Calculated properties

compound	case	method	remark	result
As substituted for one Mo atom 2.3 Å beneath the Mo/Si-terminated tetragonal MoSi2(110) surface	As moves off-site on relaxation	RPBE on rescaled rev-vdW-DF2 geometries	the same calculation in rev-vdW-DF2 missed its lab check on pure metals; metastable, as a structure with a displaced host atom lies lower	ΔE_sub (As from AsH3(g) − 3/2 H2(g), Mo to Mo(s)) 3.71 eV; seg. energy (ref. like site at depth 4.6 Å, negative favors this site) -1.00 eV
single B-for-Al substitution 2.1 Å under the mixed Al–Co termination of CoAl(110)	-	BEEF-vdW on rescaled rev-vdW-DF2 geometries	the same calculation in rev-vdW-DF2 missed its lab check on pure metals	ΔE_sub (B from BH3(g) − 3/2 H2(g), Al to Al(s)) 0.71 eV; seg. energy (ref. like site at depth 4.1 Å, negative favors this site) -0.37 eV
Ta substituting for one Al atom at a depth of 4.0 Å in Al-terminated Al3Ta(110)	-	r2SCAN+rVV10 on rescaled rev-vdW-DF2 geometries	the same calculation in rev-vdW-DF2 missed its lab check on pure metals	substitution energy E_sub (Ta on the Al site, elemental solid reference states) 0.99 eV
one Mo solute atom at a top-plane substitutional site of the Ru(10-15) stepped surface	-	BEEF-vdW on rescaled rev-vdW-DF2 geometries	the same calculation in rev-vdW-DF2 missed its lab check on pure metals	substitution energy E_sub (Mo on the Ru site, elemental solid reference states) -0.13 eV; seg. energy (ref. like site at depth 3.9 Å, negative favors this site) 0.21 eV
As_Sc in ScSi(010) (Sc-terminated, top-plane site)	axes c < a < b, As relaxes off the site	rev-vdW-DF2	this method missed its lab check on pure metals; metastable, as the impurity lies over 1 eV lower away from the site	ΔE_sub (As from AsH3(g) − 3/2 H2(g), Sc to Sc(s)) 0.92 eV; seg. energy (ref. like site at depth 4.8 Å, negative favors this site) -1.17 eV
single Hf-for-Al substitution 2.2 Å under the mixed Al–Ir termination of IrAl(110)	-	RPBE on rescaled rev-vdW-DF2 geometries	the same calculation in rev-vdW-DF2 missed its lab check on pure metals	substitution energy E_sub (Hf on the Al site, elemental solid reference states) -0.05 eV; seg. energy (ref. like site at depth 4.4 Å, negative favors this site) -0.34 eV
Pt in place of one Co atom 0.9 Å below the Co/Si-terminated CoSi(100) surface	-	RPBE on rescaled rev-vdW-DF2 geometries	the same calculation in rev-vdW-DF2 missed its lab check on pure metals; the clean slab may be magnetic	substitution energy of Pt for Co relative to solid Pt and ferromagnetic bulk Co -0.19 eV
single Pd-for-Al substitution 2.5 Å under the mixed Al–Sc termination of Al3Sc(111)	-	RPBE on rescaled rev-vdW-DF2 geometries	the same calculation in rev-vdW-DF2 missed its lab check on pure metals	substitution energy E_sub (Pd on the Al site, elemental solid reference states) -0.74 eV; seg. energy (ref. like site at depth 4.9 Å, negative favors this site) 0.18 eV